Computed values

- Pd5SnGe [P4/mmm, no. 123]: GGA-PBEsol C33 254.1 GPa, C44 76.99 GPa, polycrystalline Poisson's ratio ν (Hill average) 0.329, aggregate compressional wave velocity VP 4.946 km s⁻¹, transverse sound velocity vt of the polycrystalline aggregate 2.499 km s⁻¹, θD from elastic constants 332.5 K
- LaYCu2O4 [P-3m1, no. 164]: GGA-PBEsol (remark: doubtful) harmonic average of the effective mass of holes over crystal directions 2.389 m_0
- LiTlBr2 [Cmcm]: GGA-PBEsol conduction-band effective mass 0.47 m_0
- NiCu2Si [I4/mmm]: GGA-PBEsol cell volume per atom 11.1 Å3/atom
- InGeTe3 [R-3]: DD-r²SCANH calculated energy band gap 1.26 eV
- WMoRu2 [Pmmm, no. 47]: HSEsol calculated energy band gap 0.00 eV
- Zn2GeSiAs4 [I-42m, no. 121]: GGA-PBEsol Hill shear modulus 39.56 GPa, Hill Young's modulus EH 100.2 GPa, C11 106.5 GPa, C12 52.56 GPa, C13 53.27 GPa, C33 111.1 GPa
- Ga5Al2As4Sb3 [R3m]: HSE cell volume per atom 25.5 Å3/atom